First-principles data

## clean copper (111) surface, ordered monolayer of the thiol C11H22S (R-SH → RS* + ½ H2, R = undec-10-enyl)
optB88-vdW on rev-vdW-DF2 geometries results
remark: this kind of calculation missed its lab check; without the metal adatoms that real thiolates bind
most stable coverage by energy per molecule (among 3.64, 4.55 and 5.21): 4.55 molecules/nm²

## HfO2(-111) (monoclinic, clean surface), ordered monolayer of the phosphonic acid C11H25O3P (R-PO(OH)2 → RPO3H* + H*, R = undecyl, H* on a surface anion)
BEEF-vdW on rev-vdW-DF2 geometries results
remark: this kind of calculation missed its lab check; at one density or more, a proton has passed between the heads, so the equation gives their average form; at one density or more, protons moved, so the layer isn't quite the equation's product
most favorable packing density by energy per molecule (2.29 or 4.58): 2.29 molecules/nm²